DFT results

MgHgCd6S4Se4 (space group No. 6)
functional: PET-MAD-S 1.6 (machine-learned potential)
Voigt–Reuss–Hill shear modulus: 15.01 GPa
polycrystalline Young's modulus (Hill): 41.16 GPa
highest phonon frequency at q = 0 for the cell used in the calculation: 349.8 cm^-1
mixing enthalpy with respect to R3m HgCd3S2Se2 and R3m MgCd3S2Se2: 1.104 meV atom⁻¹
Poisson's ratio (Hill): 0.371
longitudinal wave velocity of the polycrystalline aggregate: 3.755 km s⁻¹

Mo5WFe2S8 (space group P1)
functional: MACE-MPA-0 (machine-learned potential)
Voigt–Reuss–Hill shear modulus: 35.27 GPa
polycrystalline Young's modulus (Hill): 91.92 GPa
highest phonon frequency at q = 0 for the cell used in the calculation: 366.5 cm^-1
mixing enthalpy with respect to P-1 Mo3FeS4 and P-1 W3FeS4: -3.522 meV atom⁻¹
Poisson's ratio (Hill): 0.303
longitudinal wave velocity of the polycrystalline aggregate: 4.478 km s⁻¹